r2SCAN+rVV10 gives B/Gd co-doped zinc-blende AlN (12.5% B and 12.5% Gd, as fractions of cation sites) (stress-free, one quasi-random Al36B6Gd6N48 cell) an effective coordination number (ECN) of Al of 3.9, an average length of bonds to Al of 1.899 Å, an effective coordination number (ECN) of Gd of 4.1, an average length of bonds to Gd of 2.252 Å, an effective coordination number (ECN) of B of 3.1 and an average length of bonds to B of 1.531 Å.
r2SCAN+rVV10 predicts that rs-AlN with 8.33 cation% Ga and 8.33 cation% Y (stress-free, one quasi-random Al40Ga4Y4N48 cell) has an effective coordination number (ECN) of Al of 5.8, an average length of bonds to Al of 2.044 Å, an effective coordination number (ECN) of Y of 6.0, an average length of bonds to Y of 2.234 Å, an effective coordination number (ECN) of Ga of 5.7 and an average length of bonds to Ga of 2.081 Å.
r2SCAN+rVV10 gives antipolar orthorhombic Hf0.5Zr0.5O2 (Pbca) with 6.25 cat.% Al, 6.25 cat.% Gd and charge-compensating oxygen vacancies (3.12% of O sites) (stress-free, one quasi-random Hf14Zr14Al2Gd2O62 cell) an effective coordination number (ECN) of Al of 5.5, an average length of bonds to Al of 1.932 Å, an effective coordination number (ECN) of Hf of 6.7, an average length of bonds to Hf of 2.126 Å, an effective coordination number (ECN) of Zr of 6.5 and an average length of bonds to Zr of 2.137 Å.
r2SCAN+rVV10 gives Al0.75Sc0.25N:Ca,Ti (8.33 and 8.33 cat%, respectively), layered hexagonal structure with the layers fixed flat (stress-free, one quasi-random Al28Sc12Ti4Ca4N48 cell) an effective coordination number (ECN) of Al of 4.4, an average length of bonds to Al of 1.978 Å, an effective coordination number (ECN) of Ti of 4.6, an average length of bonds to Ti of 1.996 Å, an effective coordination number (ECN) of Sc of 4.8 and an average length of bonds to Sc of 2.120 Å.